r2SCAN+rVV10 gives one Zn atom on a free-standing 1H-MoTe₂ sheet with an O impurity on one Te site of the upper surface (relaxed adsorption configuration, approached from below) (remark: this method missed its lab check) a height above the sheet's mid-plane of -4.58 Å. HISS gives an O vacancy with added H and OH near the interface of GeO2 on Ge(001) (0.4 Å into the amorphous GeO2 from interface 1) (remark: one site in one model; a lower structure may be missing; not checked against measurements) a passivation reaction energy (negative if exothermic) exchanging atoms with H2 molecules and O2 molecules (Fermi level at mid-gap of Ge) of -3.58 eV and a passivation reaction energy (negative if exothermic) from H2O (Fermi level at mid-gap of Ge) of -0.82 eV. GGA-PBEsol predicts that the band of the bend of OH bonded to three La (the 3rd highest in wavenumber of 4 such; 2 modes per cell) at the reacting site before the step O-H* + HfCl4 → O-HfCl3* + HCl on hydroxylated hexagonal La₂O₃(0001) surface with 10.0 OH/nm² (simulation cell of 1.2 nm²) (remark: such values missed their lab check in r2SCAN+rVV10; one of several forms of this termination) has a harmonic wavenumber (intensity-weighted mean) of 583 cm-1. HSE predicts that the N-Zr pair (N_O–Zr_Al) in alpha-Al₂O₃ [R3̄c, #167] (charge -1, spin 1/2, about C1 symmetry, nucleus: N with 3 Al at 1.83 to 1.92 Å and 1 Zr at 2.06 Å, part of the defect, 2.06 Å from the atom with the most spin) has a net p spin on the atom (in its PAW sphere) of -0.009 electrons. r2SCAN molecular dynamics gives one impact of a neutral 25 eV Ar atom on α-quartz SiO2(0001) with 9.7 geminal silanols per nm², after adding 5.6 HF per nm² (incident along the normal, aimed at a point 0.1 Å from the highest Si atom, on a line that passes 0.63 Å from O 3.1 Å above the top and 0.63 Å from H 2.6 Å above the top, slab at 0 K, depths below the host's highest atom, negative above it) (remark: one trajectory, not a mean) a depth of the projectile (at 1.2 fs) of -6.35 Å, a depth of the projectile (at 7.1 fs) of -5.70 Å, a depth of the projectile (at 13 fs) of -5.06 Å, a depth of the projectile (at 20.4 fs) of -4.35 Å, a depth of the projectile (at 30.3 fs) of -3.72 Å and a depth of the projectile (at 41.2 fs) of -3.19 Å. HISS predicts that In_Hf point defect close to the interface of amorphous HfO₂ on amorphous In₂O₃ (interface 1, depth 1.3 Å into a-HfO₂, 6 oxygen neighbors) (remark: one site in one model; a metastable level in HSE06; not converged with the cell's size; the same calculation in HSE06 missed its lab check) has a transition level above valence band of amorphous In2O3 (0/-1) of 1.55 eV. BEEF-vdW on rescaled rev-vdW-DF2 geometries gives diffusion of H toward the bulk at the Ni/Si-terminated NiSi(010) surface (b<a<c axes, the most weakly bound of 6 adsorbed H atoms per cell (10.4 atoms/nm²), the others staying on the surface, from the minimum-energy site at the surface to the minimum-energy site in the 0–2.15 Å depth range) (remark: not checked against measurements) an overall barrier (without zero-point energy) of 1.08 eV. HSE06 ΔSCF on r2SCAN geometries gives Cd substituting for Ti (Cd_Ti) in antiferrodistortive SrTiO₃ (charge -2, atom: O with 1 Ti at 1.81 Å, 1 Cd at 2.16 Å and 4 Sr at 2.51 to 3.11 Å, 2.2 Å from the defect) (remark: such values missed their lab check) a core-level O 1s binding-energy shift (relative to the same site in the perfect crystal) of -0.20 eV and a core-level O 1s binding-energy shift (relative to the mean over O's sites in the perfect crystal) of -0.20 eV. r2SCAN with half a core hole gives an O atom (neighbours Zn at 1.94 Å (which has 4 O), Zn at 1.97 Å (4 O), Zn at 2.07 Å (4 O), In at 2.14 Å (6 O)) in amorphous In-Zn oxide (In:Zn = 1:2) (defect-free, quenched sample 2, 1 eV broadening, energy scale calibrated to ZnO's measured peak) (remark: such values missed their lab check; a learned potential made the glass) an onset of the O K-edge absorption (where the cross-section reaches 0.25 Mb) of 532.26 eV, a centroid of the O K-edge absorption (over 528 to 548 eV) of 538.60 eV, a peak energy of the O K-edge absorption (1st of 4 peaks) of 534.3 eV, a peak energy of the O K-edge absorption (2nd of 4 peaks) of 535.5 eV, a peak energy of the O K-edge absorption (3rd of 4 peaks) of 537.3 eV and a peak energy of the O K-edge absorption (4th of 4 peaks) of 546.0 eV. r2SCAN+rVV10//rev-vdW-DF2 predicts that SiFI₂* → SiFI* + I* on the Si-terminated Mo₅Si₃(110) surface (remark: the same calculation in rev-vdW-DF2 missed its lab check; further bonds break past the saddle) has an activation barrier from the adsorbed reactant of 0.12 eV. r2SCAN+rVV10 predicts that the etch reaction SnF4(s) + 2 NH3(g) → SnF2(NH2)2(g) + 2 HF(g) of SnF₄ bulk [I4/mmm] has an overall reaction energy per atom removed of 2.93 eV. BEEF-vdW on rev-vdW-DF2 geometries predicts that an ordered monolayer of the silanetriol C10H7F17O3Si (O-H* + R-Si(OH)3 → O-Si(OH)2R* + H2O, R = 1H,1H,2H,2H-perfluorodecyl) on 4H-SiC(0001) surface with 1 ML OH (one per outermost Si atom) (grafting density 3.05 molecules/nm², 1 per simulation cell) (remark: not checked against measurements; on the hexagonally stacked one of this polytype's two terraces; the silanes aren't cross-linked; the reference surface relaxed to a lower form) has a reaction energy per molecule (from the uncoated surface and the gas, negative if favourable) of -1.06 eV. transition-state theory with Eckart tunneling on PBE0-D3(BJ)//ωB97X-D3(BJ) gives the gas-phase reaction TaH₂F₃ + H₂ → TaH₃F₂ + HF (remark: the same calculation in ωB97M-V missed its lab check on rates) a log10 of the rate constant in cm³ molecule⁻¹ s⁻¹ (100 °C, high-pressure limit) of -30.4, a log10 of the rate constant in cm³ molecule⁻¹ s⁻¹ (200 °C, high-pressure limit) of -26.5, a log10 of the rate constant in cm³ molecule⁻¹ s⁻¹ (300 °C, high-pressure limit) of -23.9 and a log10 of the rate constant in cm³ molecule⁻¹ s⁻¹ (400 °C, high-pressure limit) of -22.1. HSE gives an O atom (bonded to 2 Si at 1.61 to 1.64 Å with an angle of 147°; 2.4 Å from the defect's centre; 0.6 Å into the amorphous Si4O5N2 from the interface) at a regular Si-Si bond with added F (charge 0; spin moment 1 μB; 0.9 Å into the Si from the interface) in a stack of Si₄O₅N₂ film on the Si(001) substrate (remark: one small model of the interface; a bond of the stack has broken) an intrinsic-atomic-orbital (IAO) charge of O (ground state) of -0.90 e. HSE predicts that Se on Si's site next to Sn on Si's site in diamond cubic Si [Fd-3m] (net spin 1 μB at charge +1 and 0 μB at charge 0) (remark: such energies were too low in their lab check) has a vertical emission energy if radiative (electron capture at charge +1) of 0.17 eV, a vertical photoionization energy (electron release from charge 0) of 0.21 eV, a vertical emission energy if radiative (hole capture at charge 0) of 0.93 eV and a vertical photoionization energy (hole release from charge +1) of 0.96 eV. harmonic transition-state theory on rev-vdW-DF2 gives the splitting of CH₃NH₂* into CH₃* and NH₂* on the NiAl(100) surface with aluminum as the outermost layer (remark: this method missed its lab check on barriers) a log10 of the forward rate constant in s⁻¹ (200 °C) of -4.5, a log10 of the forward rate constant in s⁻¹ (300 °C) of -1.4, a log10 of the forward rate constant in s⁻¹ (400 °C) of 0.8, a log10 of the backward rate constant in s⁻¹ (300 °C, per site at unit coverages) of -16.8 and a log10 of the reaction probability per collision from the gas (300 °C) of -5.8. PBE0-D3(BJ)/SMD//B3LYP-D4 with no outer waters predicts that the displacement of 2 H₂O from aqueous [Co(C₂H₈N₂)(H₂O)₄]³⁺ by one C₂H₈N₂ to form [Co(C₂H₈N₂)₂(H₂O)₂]³⁺ (ligand, in any protonation state: ethylenediamine) (remark: the same calculation in ωB97M-V/SMD missed its lab check; the method's mean absolute error on like measurements is 10.0 log units) has a log10 of the binding constant at 25 °C of 26.0. LAK on r2SCAN geometries predicts that InGaZnO₄ (space group R3m) with 1.56% Br substitution on the O sublattice (7.7×10²⁰ cm⁻³) (layered host with Ga and Zn in separate planes, neutral periodic dopants, site surrounded by 1 Ga and 3 Zn, undoped r2SCAN lattice kept, no SOC) (remark: the same calculation in HSE06 missed its lab check) has an optical effective mass along c (undoped host with as many electrons in rigid bands) of 0.400 m_e and an optical effective mass perpendicular to c (undoped host with as many electrons in rigid bands) of 0.391 m_e. optB88-vdW//rev-vdW-DF2 predicts that the reaction Rh(cod)(Cp)* + O* → Rh(cyclo[CCHCHCHCH])(cod)* + OH* on Rh(211) precovered with 7.9 O per nm² (1.78 nm² cell, cod: 1,5-cyclooctadiene) (remark: the same calculation in rev-vdW-DF2 missed its lab check on clean surfaces' barriers; the surface itself rearranges; the layer rearranges into a higher form than its reference, and a lower one may exist; an adsorbate's ring lies on the surface, and has nearly left its metal) has an activation barrier from the separately adsorbed reactants of 0.91 eV. HSE gives interstitial H near the interface of Si3N4 on the polar faces of Al0.25Ga0.75N (2.0 Å into the amorphous Si3N4 from interface 2, the N face, (000-1), of Al0.25Ga0.75N against Si3N4, bonded to 1 N at charge +1, bonded to 1 N at charge -1, Fermi level at the VBM of Al0.25Ga0.75N, against H2 molecules) (remark: one site in one model; the defect moves or rebonds away from this site; the H stays a proton, with its electrons on the stack's own atoms; not checked against measurements) a formation energy (charge 0) of 0.03 eV. r²SCAN predicts that diffusion of interstitial Ge in zinc-blende GaP (path: the lowest for long-range travel, charge 0) (remark: a rival form or path lies close; not checked against measurements) has a lowest principal value of the saddle's elastic dipole less the ground state's orientation average (positive if it expands the crystal) of -7.0 eV, a middle principal value of the saddle's elastic dipole less the ground state's orientation average (positive if it expands the crystal) of -1.7 eV and a highest principal value of the saddle's elastic dipole less the ground state's orientation average (positive if it expands the crystal) of 9.2 eV. PBE0-D3(BJ)//ωB97X-D3(BJ) gives the metathesis reaction WF₆ + GeH₄ → WHF₅ + GeH₃F in the gas phase (remark: not checked against measurements) a reaction enthalpy at 298 K of 119.8 kJ/mol. r2SCAN-D4/SMD//B3LYP-D4 gives the aqueous oxidation of the Ge-Si bond of Ge(OH)3-SiH3 (a cluster model of SiGe) by H2O2 with HCl (3 further explicit waters, etchant at 1 mol/L, its parts already together, multistep oxidation) (remark: this method missed its lab check) a Gibbs energy of the reactant complex relative to the separated reactants (25 °C) of 3.8 kJ/mol, a Gibbs energy of the first intermediate relative to the separated reactants (with the bond broken and nothing in its place, 25 °C) of -23.3 kJ/mol, a Gibbs energy of the second transition state relative to the separated reactants (Si-O forms and 2 H transfers, 25 °C) of 18.7 kJ/mol, a Gibbs energy of the second intermediate relative to the separated reactants (with the bond broken and nothing in its place, 25 °C) of 3.4 kJ/mol, a Gibbs energy of the third intermediate relative to the separated reactants (with the bond broken and nothing in its place, 25 °C) of -21.7 kJ/mol and a Gibbs energy of the fourth transition state relative to the separated reactants (Ge-O forms, O-O breaks and 2 H transfers, 25 °C) of -1.4 kJ/mol. r2SCAN+rVV10 on rescaled r2SCAN geometries gives iodine trapped by the iridium vacancy in IrO₂ [P4₂/mnm, #136] (remark: not checked against measurements; the small cell strains the interstitial, raising its energy) a log10 of the vacancies per host atom needed to trap half of the I (100 °C) of -117.3, a log10 of the vacancies per host atom needed to trap half of the I (400 °C) of -65.0 and a log10 of the vacancies per host atom needed to trap half of the I (800 °C) of -40.8.